DFT results

compound	space group	theory	result
Sr2RhAuC	P4/mmm	DFT-r2SCAN	PDOS(EF) of strontium 4d orbitals per eV per atom of Sr 0.31; PDOS(EF) of rhodium 4d orbitals per eV per atom of Rh 0.30; PDOS(EF) of gold 5d orbitals per eV per atom of Au 0.023; PDOS(EF) of carbon 2p orbitals per eV per atom of C 0.29
Sr₂TmTaO₆	P2₁/c	DFT-r2SCAN	bulk-to-shear modulus ratio 1.82; vl 6.02 km/s; shear sound velocity 3.39 km/s; vm 3.77 km/s; Debye temperature θD 468 K; minimal lattice thermal conductivity (k_min) 1.2 W/m·K
Ba₈P₃NI₄	R3̄m	r2SCAN+rVV10	nearest-neighbour bond length d(Ba–N) 2.93 Å; nearest-neighbour bond length d(Ba–P) 3.14 Å; nearest-neighbour bond length d(Ba–I) 3.62 Å
TaNi₂Ir	Amm2	DFT-r2SCAN	intraband plasma frequency 2.15 eV; root-mean-square Fermi velocity 2.91 ×10⁵ m/s; ρλ 37.1 ×10⁻¹⁶ Ω m²; ωp,min 1.54 eV; ωp,max 2.43 eV; product of resistivity and electron mean free path along the most favourable axis 31.0 ×10⁻¹⁶ Ω m²
MnInF3	Ama2	r2SCAN+U	E(VB) − E(VB−1) in the spin channel of the valence-band maximum 0.02 eV
Ba₃Ag₃In	Cmcm	DFT-r2SCAN	smallest silver–silver separation d_min 2.91 Å; nearest-neighbour bond length d(Ag–In) 2.96 Å; nearest-neighbour bond length d(Ba–Ag) 3.40 Å
C₁₂H₁₃N₃O₃	P1̄	r2SCAN+rVV10	per-atom electron population of the occupied C(2p) states 2.6; centre of gravity of the occupied C 2p states with respect to the top of the valence band -5.72 eV; per-atom electron population of the occupied H(1s) states 0.6; centre of gravity of the occupied H 1s states with respect to the top of the valence band -7.15 eV; per-atom electron population of the occupied O(2p) states 4.9; centre of gravity of the occupied O 2p states with respect to the top of the valence band -4.65 eV
Ba₃PuZr₂O₉	P3̄m1	DFT-r2SCAN	E_form -3.49 eV atom⁻¹